Calculated properties

Calculations on PtAg3 in Pm-3m (+2% uniaxial strain along [001], other dimensions held) with DFT-r2SCAN yield an average distance from each atom to its closest neighbor of 2.865 angstrom, a shortest Pt–neighbor distance in the first coordination shell of 2.865 angstrom and a longest center-to-vertex distance in the Pt coordination polyhedron of 2.893 angstrom. Calculations on InGaAlAs3 in Cc (on the lattice of InGaAlP3) with DFT-r2SCAN yield an average distance from each atom to its closest neighbor of 2.395 angstrom and a mean bond length between the As site and its 4 nearest neighbours of 2.431 angstrom. With DFT-r2SCAN, we obtain for KLiBe2As2 in P-3m1 (on the lattice of KLiBe2P2) an average distance from each atom to its closest neighbor of 2.427 angstrom and a mean bond length between the As site and its 3 nearest neighbours of 2.129 angstrom. Calculations on MoSiGe in P3212 (+1.5% biaxial strain in the (0001) plane, other dimensions held) with DFT-HSE06 yield an average distance from each atom to its closest neighbor of 2.601 angstrom, a shortest Si–neighbor distance in the first coordination shell of 2.600 angstrom and a longest center-to-vertex distance in the Si coordination polyhedron of 2.751 angstrom. Calculations on Ta3AuZn2 in P4/mmm (on the lattice of Ta3CuZn2) with DFT-r2SCAN yield an average distance from each atom to its closest neighbor of 2.741 angstrom and a mean bond length between the Au site and its 12 nearest neighbours of 2.861 angstrom. Calculations on Ba3Ti2O7 in Fmm2 (-2.25% uniaxial strain along [010], other dimensions held) with DFT-r2SCAN yield an average distance from each atom to its closest neighbor of 2.105 angstrom, a shortest Ba–neighbor distance in the first coordination shell of 2.660 angstrom and a longest center-to-vertex distance in the Ba coordination polyhedron of 2.949 angstrom. With r2SCAN+rVV10, we obtain for W3Se2Te4 in P-6m2 (-2.4% uniaxial strain along [0001], other dimensions held) an average distance from each atom to its closest neighbor of 2.658 angstrom, a shortest Te–neighbor distance in the first coordination shell of 2.705 angstrom and a longest center-to-vertex distance in the Te coordination polyhedron of 2.706 angstrom. Calculations on GeNb3C3Sn in Pmm2 (+1.5% biaxial strain in the (001) plane, other dimensions held) with r2SCAN+rVV10 yield an average distance from each atom to its closest neighbor of 2.167 angstrom, a shortest C–neighbor distance in the first coordination shell of 2.044 angstrom and a longest center-to-vertex distance in the C coordination polyhedron of 2.198 angstrom. Calculations on ScAuGe in P63mc (+1% uniaxial strain along [11-20], other dimensions held) with DFT-PBEsol yield an average distance from each atom to its closest neighbor of 2.667 angstrom, a shortest Ge–neighbor distance in the first coordination shell of 2.585 angstrom and a longest center-to-vertex distance in the Ge coordination polyhedron of 3.214 angstrom. Calculations on Ca3As2P in P-62m (+1.5% uniaxial strain along [0001], other dimensions held) with DFT-r2SCAN yield an average distance from each atom to its closest neighbor of 2.713 angstrom, a shortest As–neighbor distance in the first coordination shell of 2.549 angstrom and a longest center-to-vertex distance in the As coordination polyhedron of 2.549 angstrom. With DFT-PBEsol, we obtain for LuGeTe in P4/nmm (on the lattice of ScGeTe) an average distance from each atom to its closest neighbor of 2.843 angstrom and a mean bond length between the Lu site and its 9 nearest neighbours of 2.952 angstrom. Calculations on PbZnSe2 in Pmn21 (on the lattice of HgZnSe2) with DFT-r2SCAN yield an average distance from each atom to its closest neighbor of 2.509 angstrom and a mean bond length between the Pb site and its 4 nearest neighbours of 2.949 angstrom. Calculations on ZnScSe2 in P4/mmm (on the lattice of MgScSe2) with DFT-PBEsol yield an average distance from each atom to its closest neighbor of 2.705 angstrom and a mean bond length between the Zn site and its 6 nearest neighbours of 2.717 angstrom. Calculations on NbTi2Mo5 in I4/mmm (on the lattice of NbW2Mo5) with DFT-r2SCAN yield an average distance from each atom to its closest neighbor of 2.746 angstrom and a mean bond length between the Ti site and its 8 nearest neighbours of 2.746 angstrom. Calculations on thortveitite-type In2Ge2O7 (+3.6% shear strain between [100] and [010]) with DFT-HSE06 yield an average distance from each atom to its closest neighbor of 1.809 angstrom, a shortest Ge–neighbor distance in the first coordination shell of 1.723 angstrom and a longest center-to-vertex distance in the Ge coordination polyhedron of 1.754 angstrom. With DFT-HSE06, we obtain for KY2NbO6 in C2/m (on the lattice of KLa2NbO6) an average distance from each atom to its closest neighbor of 2.102 angstrom and a mean distance between the Y site and its first-shell neighbors of 2.467 angstrom.